the gas-phase dissociation SBr → S + Br
functional: B2GP-PLYP-D3(BJ)//ωB97X-D3(BJ)
remark: not checked against measurements
BDE at 0 K: 2.40 eV

gas-phase dissociation Mo(NtBu)Br → Mo(NtBu) + Br
functional: ωB97M-V//ωB97X-D3(BJ)
remark: not checked against measurements; a ground state's spin is unsure
BDE at 0 K: 4.31 eV

gas-phase dissociation InMe(SiMe3) → In(SiMe3) + CH3
functional: PBE0-D3(BJ)//ωB97X-D3(BJ)
remark: not checked against measurements
BDE at 0 K: 1.45 eV

Fe(CO) + H channel of gas-phase FeH(CO) dissociation
functional: B2GP-PLYP-D3(BJ)//ωB97X-D3(BJ)
remark: not checked against measurements; spin-contaminated; a ground state's spin is unsure
BDE at 0 K: 3.14 eV